LaYH$_{2}$O$_{4}$ in Pm, H$_{i}^{×}$ center, 32-atom cell, from the pure elements / DFT-PBEsol / defect formation energy: 2.12 eV
TiNbCN in P4/mmm, neutral Ti vacancy, 32-atom cell, from the pure elements / PET-OMat-S (machine-learned potential) / defect formation energy: 3.53 eV
LiAgTa2O6 in R3, neutral Ag-on-Li antisite, 40-atom cell, from the pure elements / vdW-DF-cx (remark: doubtful: it includes the strain energy of another functional's geometry) / defect formation energy: 3.68 eV
Hf$_{2}$Zr$_{3}$CN$_{4}$ in Cm, Vac$_{Zr}^{×}$ center (site 1 of 3), 30-atom cell, from the pure elements / DFT (LDA) (remark: doubtful: it includes the strain energy of another functional's geometry) / defect formation energy: 6.22 eV